DFT results

Crystal & Symmetry & System & Method & Remark & Result \\
\hline
RhBr3 & C2/m & two-dimensional crystal, 3 ML & rVV10 & doubtful & harmonic average of the effective mass of holes over crystal directions 1.582 mₑ \\
(110) MoV surface & P4/nmm & 10.8 Å thick film & PBEsol & - & density of states N(E) averaged over approximately EF ± 0.2 eV 0.913 states/eV per atom \\
(101) Pb2AlTi5 surface & I4/mcm & 6.9 Å thick film & HSE06 & doubtful: it includes the strain energy of another functional's geometry & E_surf 1.62 J/m^2 \\
(100) BiAgBa surface & P4/nmm & 10.0 Å thick film & HSE06 & - & calculated direct gap Eg,dir 0.437 eV \\